Q: What does RPBE at r2SCAN's lattice give for Ga_Si–C_i in Si-I (charge 0, C2v symmetry, local vibrational mode: the highest of 2)?
A: The vibrational wavenumber in the harmonic approximation using a cell with 64 sites and a single k point is 955 cm⁻¹.

Q: What does r2SCAN+rVV10 give for the band of the antisymmetric deformation of CH3 bonded to C (mixed with the scissor of CH2 bonded to C and N; antisymmetric deformation of CH3 bonded to N; 7 modes per cell) at the reacting site after the step N-H* + Hf(NEtMe)4 → N-Hf(NEtMe)3* + HNEtMe on (101) facet of SiO2 (α-cristobalite) terminated by NH2 at an areal density of 4.9 nm⁻² (1.6 nm² surface cell) (remark: such values missed their lab check in r2SCAN+rVV10; one of several forms of this termination; the product may have lower forms)?
A: The harmonic freq. (intensity-weighted avg.) is 1478 cm⁻¹ and the harmonic frequency with H replaced by D is 1064 cm⁻¹.